Calculated properties

[r²SCAN] Cr3 Ir1 Zr2 (R-3m, No. 166): volumetric mass density = 9.570 g/cm^3, average nearest-neighbour interatomic distance = 2.640 angstrom, a = 4.948 angstrom, unit-cell parameter c = 13.03 angstrom, average of the 6 shortest interatomic distances from the Cr site = 2.516 angstrom
[HSE] Cd2 Mg1 Te3 (Pm, No. 6): volumetric mass density = 5.023 g/cm^3, average nearest-neighbour interatomic distance = 2.817 angstrom, a = 7.991 angstrom, lattice constant b = 4.621 angstrom, unit-cell parameter c = 11.63 angstrom, lattice parameter β (conventional cell) = 103.3 degrees
[r²SCAN] Cs1 Na1 S1 (R-3m, No. 166): volumetric mass density = 3.011 g/cm^3, average nearest-neighbour interatomic distance = 2.934 angstrom, a = 4.951 angstrom, unit-cell parameter c = 29.30 angstrom, average of the 4 shortest interatomic distances from the Na site = 2.947 angstrom
[HSE] Ag1 Cs2 Li1 O4 Th1 (Cm, No. 8): volumetric mass density = 6.432 g/cm^3, average nearest-neighbour interatomic distance = 2.263 angstrom, a = 13.30 angstrom, lattice constant b = 3.745 angstrom, unit-cell parameter c = 8.399 angstrom, lattice parameter β (conventional cell) = 123.4 degrees
[HSE06+D3] Ag2 Br6 Sn1 (R-3, No. 148), under an applied pressure of 4 GPa: volumetric mass density = 5.977 g/cm^3, average nearest-neighbour interatomic distance = 2.615 angstrom, average of the 3 shortest interatomic distances from the Ag site = 2.695 angstrom
[r²SCAN] YRuSi (P4/nmm): volumetric mass density = 6.293 g/cm^3, average nearest-neighbour interatomic distance = 2.603 angstrom, a = 4.206 angstrom, unit-cell parameter c = 6.505 angstrom, average of the 4 shortest interatomic distances from the Ru site = 2.428 angstrom
[r²SCAN] rutile TaO2 (P42/mnm): volumetric mass density = 10.06 g/cm^3, average nearest-neighbour interatomic distance = 2.002 angstrom, a = 4.959 angstrom, unit-cell parameter c = 2.858 angstrom, average of the 6 shortest interatomic distances from the Ta site = 2.051 angstrom; vs lab value: density 10 g/cm³ (tetragonal, 298 K), a = 4.71, c = 3.06 Å (rutile)
[r²SCAN+D3(BJ)] Pt1 S2 Sn1 Te2 (P3m1, No. 156): volumetric mass density = 6.931 g/cm^3, average nearest-neighbour interatomic distance = 2.642 angstrom, a = 3.834 angstrom, unit-cell parameter c = 11.91 angstrom, average of the 6 shortest interatomic distances from the Pt site = 2.660 angstrom
[r²SCAN] LaYPtRh (Amm2): volumetric mass density = 9.495 g/cm^3, average nearest-neighbour interatomic distance = 2.909 angstrom, a = 4.238 angstrom, lattice constant b = 3.903 angstrom, unit-cell parameter c = 11.12 angstrom, average of the 9 shortest interatomic distances from the Rh site = 2.991 angstrom
[r²SCAN] Cd1 Mg1 Te5 Zn3 (Imm2, No. 44): volumetric mass density = 5.223 g/cm^3, average nearest-neighbour interatomic distance = 2.702 angstrom, a = 4.424 angstrom, lattice constant b = 4.428 angstrom, unit-cell parameter c = 31.52 angstrom, average of the 4 shortest interatomic distances from the Te site = 2.718 angstrom
[HSE] Mg2 Pb2 S1 Se3 (P3m1, No. 156): volumetric mass density = 4.819 g/cm^3, average nearest-neighbour interatomic distance = 2.634 angstrom, a = 4.292 angstrom, unit-cell parameter c = 15.81 angstrom, average of the 4 shortest interatomic distances from the Pb site = 2.924 angstrom
[r²SCAN] CuGaAl2 (Cmcm): volumetric mass density = 4.992 g/cm^3, average nearest-neighbour interatomic distance = 2.512 angstrom, a = 3.791 angstrom, lattice constant b = 8.880 angstrom, unit-cell parameter c = 7.401 angstrom, average of the 9 shortest interatomic distances from the Cu site = 2.552 angstrom